Q: What does ωB97X-D3(BJ) give for gaseous Ni(OAc)2 (name: bis(acetato)nickel) (remark: a ground state's spin is unsure)?
A: The shortest distance from the central nickel atom to a ligand oxygen atom is 1.993 Å, the longest Ni–O distance from the central atom to a ligand is 2.031 Å, the θ_min(O–Ni–O) is 66 ° and the widest O–Ni–O angle is 164 °.